Calculated properties

Q: What does PBEsol + transition-state theory with r²SCAN vibrations give for the Cu adatom on Al/Cu-terminated D513 Cu2Al3(11-20) (ideal cut) (remark: the same calculation in r2SCAN missed its lab check on pure metals' adatoms; this ideal face wouldn't be stable in equilibrium; the path runs obliquely to this direction)?
A: The lg D_defect (D in cm²/s, 300 °C, ⊥ [001]) is -16.6.